Simulation summary

We ran optB88-vdW on the (110) surface of Sr2MgBi2 (space group Cmc21) (4.7 Å film) and found that its electron affinity is 2.30 eV.
We ran DFT-HSE06 on the AgCsSe4 (001) surface (space group P212121, no. 19) (13.9 Å film) and found that its electron affinity is 2.44 eV.
When the Ba5SSe4 (100) surface (space group Immm, no. 71) (6.9 Å film) is calculated with HISS, the electron affinity is 2.06 eV.
When the (001) surface of PbSnSe2 (space group P4/nmm) (12.1 Å film) is calculated with DFT-HSE06, the electron affinity is 3.14 eV.